Computed values

Task: estimate the DFT-HSE06 result for In9Au3SrBa2 (space group #42) (remark: doubtful: it includes the strain energy of another functional's geometry).
Answer: energy of mixing from BaAuIn3 and SrAuIn3 in the I4mm structure 2.211 meV/atom